aqueous [Bi(C5H7O2)(OH)(H2O)2]⁺, roughly square pyramidal, singlet, ligand bound by 2 carbonyl O; ligand, in any protonation state: acetylacetonate / B3LYP-D4/C-PCM with 12 explicit outer waters / mean bond length from Bi to the ligand's carbonyl O: 2.308 Å / mean bond length from Bi to hydroxide: 2.138 Å / mean bond length from Bi to water: 2.516 Å / number of hydrogen bonds donated to the outer waters: 5 / number of hydrogen bonds accepted from the outer waters: 5